When Ba2AuSe2Br [R-3m] is calculated with DFT-r2SCAN, the volume is 39.2 Å³ per atom. We ran DFT-r2SCAN on tetragonal Sr₂Ba₂Sb₂O [No. 139] and found that its lattice constant a is 5.089 Å, its lattice constant c is 18.01 Å, its density is 5.053 g/cm³ and its mean distance to the nearest neighbour is 2.947 Å. When BaCaBiBr [R-3m] is calculated with DFT-r2SCAN, the shear modulus (Hill average) is 13.45 GPa, the Young's modulus (Hill average) is 34.83 GPa, the elastic constant C11 is 45.50 GPa, the elastic constant C12 is 24.01 GPa and the elastic constant C13 is 19.89 GPa. When Mg2SnO3 [P2/m] is calculated with r2SCAN-L, the reflectance at 589 nm is 22.53 %, the refractive index at 589 nm is 2.672, the extinction coefficient at 589 nm is 0.560, the refractive index at 193 nm is 1.871 and the extinction coefficient at 193 nm is 1.231.